r²SCAN predicts that GaAu$_2$Mg$_5$ (Pbam, No. 55) has a Fermi-level density of states of 0.24 per eV per atom.